rock-salt AlN co-doped with 16.7 at.% Mg and 8.33 at.% Ta (cation basis), stress-free, Al36Mg8Ta4N48 SQS supercell, one configuration by r2SCAN meta-GGA (remark: the same calculation in HSE06 missed its lab check) => computed energy gap (counting any defect levels) 1.53 eV
P21/c HfO2 with 3.12% of the cations replaced by Be, charge-balanced by O vacancies at 1.56% site concentration, epitaxially strained to the (111) plane of the polar phase at +2% biaxial strain, in its own lowest-energy orientation, single Hf31BeO63 SQS by r²SCAN+rVV10 (remark: not checked against measurements) => computed energy gap (counting any defect levels) 4.11 eV